Calculated properties

r²SCAN run on W9Si (space group P4/mmm) finished: density = 17.99 g/cm³, energy above competing phases = 1 meV/atom, cohesive energy = 7.68 eV/atom, states at Fermi level = 0.35 per eV per atom
r²SCAN run on PtSe (space group P42/mmc) finished: density = 10.51 g/cm³, cohesive energy = 4.48 eV/atom
r²SCAN run on VCuSi (space group P6_3/mmc, no. 194) finished: density = 6.17 g/cm³, energy above competing phases = 121 meV/atom, cohesive energy = 4.67 eV/atom, states at Fermi level = 0.26 per eV per atom
r²SCAN+rVV10 run on LiGdHfO4 (space group Pnnm, no. 58) finished: density = 7.76 g/cm³, energy above competing phases = 10 meV/atom, cohesive energy = 6.92 eV/atom
r²SCAN+rVV10 run on NiAs-type FeS (space group P6_3/mmc, no. 194) finished: density = 5.05 g/cm³, cohesive energy = 4.34 eV/atom; vs measured: density = 4.7 g/cm³ (hexagonal, 300 K), cohesive energy = 4.14 eV per atom (NiAs type)
r²SCAN+U run on MnIr2O5 (space group C2/m, no. 12) finished: density = 9.70 g/cm³, energy above competing phases = 67 meV/atom, states at Fermi level = 0.36 per eV per atom
r²SCAN run on Mg2SiO4 (space group Cmmm, no. 65) finished: density = 3.42 g/cm³, energy above competing phases = 150 meV/atom, cohesive energy = 5.71 eV/atom; vs measured: Mg2SiO4 (Pnma): density = 3.2 g/cm³ (theoretical density)
r²SCAN run on Ba2Sr2BeO5 (space group P-1) finished: density = 4.99 g/cm³, energy above competing phases = 146 meV/atom, cohesive energy = 5.34 eV/atom
r²SCAN run on GaGe3N5 (space group Pm, no. 6) finished: density = 5.47 g/cm³, energy above competing phases = 39 meV/atom
r²SCAN+rVV10 run on WOSe (space group Imm2, no. 44) finished: density = 9.38 g/cm³, energy above competing phases = 113 meV/atom, cohesive energy = 5.92 eV/atom
r²SCAN run on Sr2MgAlN3 (space group P1, no. 1) finished: density = 4.11 g/cm³, energy above competing phases = 45 meV/atom, cohesive energy = 4.37 eV/atom
r²SCAN run on LaCu2Au4 (space group P2_1/c, no. 14) finished: density = 13.63 g/cm³, energy above competing phases = 18 meV/atom, cohesive energy = 4.09 eV/atom, states at Fermi level = 0.40 per eV per atom
r²SCAN+rVV10 run on Cu2O2(SeO4) (space group P4_2/mcm, no. 132) finished: density = 4.69 g/cm³, energy above competing phases = 231 meV/atom, cohesive energy = 3.57 eV/atom, states at Fermi level = 0.11 per eV per atom
r²SCAN run on SmRu2B2 (space group Fddd, no. 70) finished: density = 8.53 g/cm³, energy above competing phases = -74 meV/atom, states at Fermi level = 0.34 per eV per atom
r²SCAN+rVV10 run on Pt3InAs5 (space group R3m, no. 160) finished: density = 9.72 g/cm³, energy above competing phases = 313 meV/atom, cohesive energy = 4.32 eV/atom, states at Fermi level = 0.38 per eV per atom
r²SCAN run on BaRhI6 (space group P-1), no spin finished: density = 4.90 g/cm³, cohesive energy = 2.79 eV/atom